At the DFT (PBEsol) level, KU2S6 (potassium uranium sulfide) (space group #71) shows a density of states N(E) averaged over approximately EF ± 0.2 eV of 1.265 states/eV per atom, a spin polarisation in the vicinity of the Fermi level of 89.31 % and a largest on-site spin moment of 1.562 μB.
According to PET-OMat-S (machine-learned potential), In2Tl2Al3Sb7 (indium thallium aluminum antimonide) (space group #160) has a bulk elastic modulus of 39 GPa.
According to hybrid DFT (HSE06), NaCd2InS4 (space group I-42m) has a calculated minimum vertical band gap of 2.549 eV.
At the DFT (r2SCAN) level, MgCdZn2O4 (magnesium cadmium zinc oxide) (space group #160) shows a volume per atom of 12.9 Å³ per atom.
According to EAM (force field), Pd4AgAu2 (space group C2/c) has a volume per atom of 15.6 Å³ per atom.
According to r²SCAN+D3(BJ), B2C8HgN8 (space group #164) has a c33 of 31.57 GPa, a c44 of 5.18 GPa and a polycrystalline Poisson's ratio ν (Hill average) of 0.351.
According to DFT (PBEsol), Mn5Si3-type Si3Y5 has a calculated bandgap energy of 0.00 eV. In the lab, it shows a band gap of 0 eV (a metal, no gap).
At the DFT (r2SCAN) level, Mn3Ge (space group P63/mmc) (at 8 GPa) (remark: doubtful: the run may have ended in a false, metastable or unconverged electronic or spin state) shows a volume per atom of 11.6 Å³ per atom.
At the DFT (r2SCAN) level, AgCuO3Sb (space group #7) (lattice parameters set to CuAgBiO3 values) shows an aggregate shear-wave velocity VS of 1.651 km s⁻¹ and an elastic-constant Debye temperature TD of 227.5 K.
At the DFT (PBEsol) level, Co2PtFe4 intermetallic (space group #107) shows a density of states N(E) averaged over approximately EF ± 0.2 eV of 0.899 states/eV per atom, a spin polarisation in the vicinity of the Fermi level of -21.92 % and a largest on-site spin moment of 2.837 μB.
According to GFN1-xTB (tight binding), an ultrathin sheet of MoS3SeW (in-plane uniaxial ε = +1%, ⊥ shortest lattice translation) (remark: without LO-TO splitting) has a highest optical phonon frequency at Γ of 417 cm-1.
At the DD-r²SCANH level, orthorhombic perovskite magnesium titanate (space group #62) shows a calculated minimum vertical band gap of 4.482 eV. Experiment gives MgTiO3 (R-3) a band gap of 3.7 eV (298 K).
At the hybrid DFT (HSE06) level, AgCd2AlSe4 (silver cadmium aluminum selenide) (space group #42) shows a calculated bandgap energy of 1.84 eV.
At the DFT (r2SCAN) level, Ba6Ni5O15 (barium nickel oxide) (space group #155) shows a formation enthalpy of -2.03 eV/atom.
According to DFT (LDA), AsGa4P2Sb (space group #156) (+3% biaxial strain parallel to (0001), zero out-of-plane strain) has a calculated bandgap energy of 0.00 eV.
At the DFT (PBEsol) level, BaCuOS (space group #47) (under uniaxial strain of +0.75% in the [001] direction) shows a volume per atom of 19.7 Å³ per atom.